Calculated properties

AlBPN [P3m1]
functional: r2SCAN
remark: doubtful: it includes the strain energy of another functional's geometry
formation energy referenced to the P3m1 phases of AlBN2 and AlBP2: -187.4 meV per atom